Q: What does WC give for V$_2$GeO$_6$ [No. 12] (ferromagnetic)?
A: The spin polarization ratio near the Fermi energy is 93.16 % and the maximum site-projected spin moment is 0.820 Bohr magnetons.

Q: What does DFT (PBEsol) give for CuHf [No. 221]?
A: The spin polarization ratio near the Fermi energy is 1.24 %.

Task: estimate the DFT (PBEsol) result for Co3PO7 [R3m] (remark: not the ground state).
Answer: spin polarization ratio near the Fermi energy -3.45 % and maximum site-projected spin moment 0.506 Bohr magnetons

Q: What does r2SCAN meta-GGA give for V2Pd3Au3 [Fmmm]?
A: The spin polarization ratio near the Fermi energy is 84.84 %, the modulus of rigidity (Hill average) is 43.23 GPa, the modulus of elasticity (Hill average) is 117.8 GPa, the maximum site-projected spin moment is 2.417 Bohr magnetons, the Poisson's ratio (Voigt–Reuss–Hill average) is 0.363 and the longitudinal acoustic velocity (polycrystalline average) is 3.897 km/s.

Task: estimate the DFT (PBEsol) result for Cd$_2$NiO$_3$ [No. 164] (remark: doubtful).
Answer: spin polarization ratio near the Fermi energy 67.65 %

Q: What does DFT (PBEsol) give for NpCo$_2$ [No. 227] ((001) plane strained biaxially by +1.5%) (remark: doubtful)?
A: The spin polarization ratio near the Fermi energy is 59.59 %.

Q: What does AM05 give for Cs$_2$KVBr$_6$ [No. 225] (at the lattice parameters of Cs$_2$KVCl$_6$)?
A: The spin polarization ratio near the Fermi energy is 100 % and the maximum site-projected spin moment is 1.982 Bohr magnetons.

Task: estimate the r2SCAN meta-GGA result for NiPtBi$_2$O$_8$ [No. 10].
Answer: spin polarization ratio near the Fermi energy 2.27 % and maximum site-projected spin moment 1.279 Bohr magnetons

Q: What does r2SCAN meta-GGA give for MgRh$_6$Ni [No. 12]?
A: The spin polarization ratio near the Fermi energy is -14.31 % and the maximum site-projected spin moment is 0.858 Bohr magnetons.

Task: estimate the r2SCAN meta-GGA result for MnFe$_8$Pt$_2$Pd [No. 38] (strained +4.5% in shear between [001] and [010]) (remark: not the ground state).
Answer: spin polarization ratio near the Fermi energy -58.66 %, maximum site-projected spin moment 3.857 Bohr magnetons, E$_{strain}$ -7.063 meV atom⁻¹ and shearing stress 0.771 GPa

Task: estimate the DFT-LDA result for Co$_3$Sn$_2$Sb [No. 123].
Answer: spin polarization ratio near the Fermi energy -50.64 % and maximum site-projected spin moment 0.539 Bohr magnetons

Task: estimate the r2SCAN+rVV10 result for FeRu$_5$Si$_4$ [No. 123] (remark: not the ground state).
Answer: spin polarization ratio near the Fermi energy -5.36 % and maximum site-projected spin moment 3.343 Bohr magnetons

Q: What does rSCAN give for RbCuScF$_6$ [No. 149]?
A: The spin polarization ratio near the Fermi energy is -100 % and the maximum site-projected spin moment is 0.785 Bohr magnetons.

Task: estimate the DFT (PBEsol) result for Fe5Pt4Mn [Pmmm].
Answer: spin polarization ratio near the Fermi energy -13.58 % and maximum site-projected spin moment 2.886 Bohr magnetons

Q: What does DFT (PBEsol) give for Fe$_4$CoAl$_2$ [No. 166] (at 6 GPa)?
A: The spin polarization ratio near the Fermi energy is 32.46 %, the maximum site-projected spin moment is 2.001 Bohr magnetons, the MAE per atom (> 0 for easy axis) is 0.084 meV atom⁻¹, the MAE per unit volume (positive for easy-axis anisotropy) is 1.240 MJ/m³ and the orbital magnetic moment of the most magnetic element is 0.038 Bohr magnetons.

Task: estimate the mBEEF result for Ba2CoB2O6 [R-3m] (+1.2% biaxial strain in the (0001) plane).
Answer: spin polarization ratio near the Fermi energy -100 % and maximum site-projected spin moment 2.665 Bohr magnetons

Task: estimate the DFT (PBEsol) result for LaCuSb$_2$O$_7$Cl [No. 123] (at 3 GPa).
Answer: spin polarization ratio near the Fermi energy -20.56 % and maximum site-projected spin moment 0.570 Bohr magnetons

Q: What does TM give for Ti$_3$MnFe$_2$ [No. 123]?
A: The spin polarization ratio near the Fermi energy is -45.38 %.

Q: What does AM05 give for Nb$_3$MnFe$_2$ [No. 123]?
A: The spin polarization ratio near the Fermi energy is 50.26 %.

Task: estimate the rev-vdW-DF2 result for VSn$_2$S$_3$Te$_2$Se [No. 8].
Answer: spin polarization ratio near the Fermi energy 46.94 % and maximum site-projected spin moment 1.068 Bohr magnetons

Q: What does BEEF-vdW give for lanthanum cerium copper oxide (La3CeCu2O8) [Amm2, No. 38] (at 4 GPa)?
A: The spin polarization ratio near the Fermi energy is 18.49 % and the maximum site-projected spin moment is 0.170 Bohr magnetons.

Task: estimate the r2SCAN meta-GGA result for BaIrGeO$_6$ [No. 149] ((0001) plane strained biaxially by -1%).
Answer: spin polarization ratio near the Fermi energy 81.86 %, maximum site-projected spin moment 1.540 Bohr magnetons, E$_{strain}$ 2.389 meV atom⁻¹ and average in-plane normal stress (+ tensile, − compressive) -2.638 GPa

Task: estimate the DFT (PBEsol) result for ZrTiV$_2$Pd$_{12}$ [No. 139] (remark: doubtful: the average over energy may be far from the value at the Fermi level itself, and can even change the other way).
Answer: spin polarization ratio near the Fermi energy 70.91 %

Task: estimate the r2SCAN meta-GGA result for YCoF$_6$ [No. 148].
Answer: spin polarization ratio near the Fermi energy -100 % and maximum site-projected spin moment 3.255 Bohr magnetons